Calculated properties

When lanthanum yttrium oxide (P-3m1, trigonal) (+1% equibiaxial strain in (10-10)) is calculated with DFT-PBEsol, the minimum optical phonon frequency ω$_{min}$ at the Γ point (imaginary modes negative) is 68.85 cm-1.